1. amorphous mixed oxide of indium, gallium and zinc in the atomic proportions 5:1:6, O atom (bonded to 1 In and 3 Zn; 3.10 Å from the defect) at an O vacancy (charge +2; the missing O was bonded to 2 In and 2 Zn; nearest metals In at 2.2 Å, Zn at 2.5 Å, Zn at 2.5 Å, Zn at 2.9 Å and Zn at 3.2 Å): LAK on r2SCAN geometries (remark: such values missed their lab check; a learned potential made the glass; includes a lasting rearrangement of the glass) ¹⁷O C_Q -1.83 MHz
2. rearranged form of amorphous HfO2 with F, then modified (O replaced by 2 F: 3.3 per nm²), recoil ejection of HfF from the surface, kick along the outward normal to the group HfF as a whole, which has 1 Hf-O and 5 Hf-F bonds to the surface and whose Hf lies 2.21 Å below the highest atom, 1.19 nm² cell at 0 K: DFT-r2SCAN (remark: a learned potential made the glass) average QTAIM charge of the O atoms directly bonded to it before the impulse -1.28 e
3. rutile SnO2 [P42/mnm], vanadium (V, which isn't a vacancy) on Sn's site, net spin 0 μB at charge +1 and 1 μB at charge 0: HISS (remark: such values missed their lab check) vertical emission energy for radiative electron capture at charge state +1 1.44 eV, vertical photoionization energy for electron emission from charge state 0 3.87 eV, vertical emission energy for radiative capture of a hole by the defect in charge state 0 0.18 eV, E_abs for hole photoemission to the valence band from q = +1 (vertical) 2.61 eV
4. amorphous Ga2O3, Ga atom (neighbours O at 1.81, 1.89, 1.89 and 1.89 Å; nearest metal Ga at 2.96 Å), defect-free quenched configuration #6: LAK ΔSCF on r2SCAN geometries (remark: not checked against measurements; a learned potential made the glass) Ga 2p core-level binding energy shift relative to the Ga average in the defect-free film -0.08 eV
5. molybdenum [Im-3m], random distribution of Cr on the Mo sublattice, concentration of 25.0 per 100 lattice sites, magnetic moments initialized parallel: DFT-PBEsol (remark: from only two cells) electronic density of states at the Fermi energy, N(E_F) 0.64 states/(eV atom)
6. bixbyite indium sesquioxide [Ia-3], titanium incorporated on the indium sublattice paired with a native oxygen interstitial, charge +2, spin 1/2, on the In site with 6 O at a mean 2.19 Å, about C1 symmetry, nucleus: In with 6 O at 2.09 to 2.27 Å, 2.27 Å from the atom with the most spin: DD-PBE0 on HSE06 geometries quadrupolar coupling constant C_Q of ¹¹⁵In 252 MHz, net unpaired spin inside the atomic Voronoi polyhedron -0.002 electrons
7. Si substituted at the Zr position in non-crystalline Ni50Zr50, mean across local environments, one per site: PBEsol on r2SCAN geometries (remark: not checked against measurements; a learned potential made the glass; only 2 sites gave a value) substitution energy relative to bulk Si and bulk Zr -0.91 eV
8. wurtzite ZnO [P63mc], Pd on Zn's site, charge +1, 3 unpaired electrons, no free-carrier scattering, 1e20 defects/cm³, averaged over directions: r2SCAN + T-matrix and Boltzmann transport (remark: this method missed its lab check on dopants that give free carriers; the defect's scattering is probably a little low; leaves out scattering by the defect's spin or reorientation) phonon heat conductivity at a temperature of 200 K 47.4 W m⁻¹ K⁻¹, phonon heat conductivity at a temperature of 400 K 24.2 W m⁻¹ K⁻¹, phonon heat conductivity at a temperature of 600 K 15.9 W m⁻¹ K⁻¹
9. wurtzite gallium mononitride, iron incorporated on the gallium sublattice paired with indium incorporated on the gallium sublattice, charge 0, spin 5/2, about Cs symmetry, nucleus: In with 4 N at 2.10 to 2.11 Å, part of the defect, 3.21 Å from the atom with the most spin: r2SCAN on HSE06 geometries quadrupolar coupling constant C_Q of ¹¹⁵In 27.6 MHz, net unpaired spin inside the atomic Voronoi polyhedron 0.009 electrons
10. H2O on η2-CuAl(001) with mixed Al/Cu termination (cell axes ordered b < c < a): detailed balance with unit sticking on rev-vdW-DF2 (remark: this method missed its lab check on binding energies) log10 k_des (s⁻¹) at 200 °C 8.1, log10 k_des (s⁻¹) at 300 °C 9.4, log10 k_des (s⁻¹) at 400 °C 10.2
11. conversion of adsorbed CoCl2 and adsorbed SiCl3 into adsorbed CoCl and adsorbed SiCl4 on Co/Si-terminated CoSi2(110): r2SCAN+rVV10//rev-vdW-DF2 (remark: this method puts whole depositions too far uphill) ΔE of reaction with adsorbates at infinite separation 0.09 eV
12. protolytic elimination of CH4 from B(CH3)2(OCH3) + CH3OH to form B(CH3)(OCH3)2 in the gas phase: ωB97X-D3(BJ) entropy change of the reaction at 298 K and 1 bar -30.8 J/(mol K), ΔZPE_rxn 0.3 kJ/mol
13. ZrO2(-111) (monoclinic, clean surface), surface Zr atom (bonded to 6 O, and to Cl of the adsorbate; 1.1 Å below the adsorbate-free surface's top heavy atom; one of 2 alike) beside intact adsorbed SiHCl3, surface coverage 0.75 nm⁻²: r2SCAN on r2SCAN+rVV10 geometries (remark: at best metastable, as a reacted form is lower) net Bader charge of the zirconium atom in the ground state 2.63 e, Bader charge on core-ionised Zr, counting the hole's positive charge 2.68 e, range (max − min) of Zr 3d5/2 shifts over like atoms in the initial-state approximation 0.25 eV
14. H-passivated Ge(100)-2×1 surface made up of H–Ge–Ge–H dimers, band of the rock of CH3 bonded to N (mixed with the N-C stretch of CH2 bonded to C and N; the higher in wavenumber of 2 such; 2 modes per cell) at the reacting site after the step Ge-H* + Hf(NEtMe)4 → Ge-Hf(NEtMe)3* + HNEtMe, simulation cell of 1.3 nm²: r2SCAN+rVV10 (remark: the product may have lower forms) lowest harmonic frequency in the band 1240 1/cm, harmonic wavenumber of the highest mode in the band 1257 1/cm, harmonic infrared absorption frequency for surface-normal polarisation 1241 1/cm, harmonic wavenumber ν̃ probed by an in-plane electric field 1255 1/cm
15. α-cristobalite SiO2(101) with 4.9 single silanols per nm², band of the wag of CH2 bonded to two C (mixed with the bend of CH bonded to two C and Ir; C-C stretch of CH2 bonded to two C; the higher in wavenumber of 2 such; one mode per cell) at the reacting site after the step O-H* + Ir(MeCp)(chd) → O-Ir(chd)* + MeCpH (chd = 1,3-cyclohexadiene), 1.6 nm² cell: rev-vdW-DF2 (remark: not checked against measurements; the product may have lower forms) absolute IR intensity A per cell (E-field perpendicular to the surface) 0.5 km/mol
16. amorphous Ga-Zn oxide (Ga:Zn = 2:1), O atom (neighbours Ga at 1.83 Å (which has 4 O), Ga at 1.85 Å (4 O), Zn at 1.98 Å (4 O)), defect-free, quenched sample 6: r2SCAN ΔSCF (remark: not checked against measurements; a learned potential made the glass) O 1s core-level binding energy shift relative to the O average in the defect-free film 0.08 eV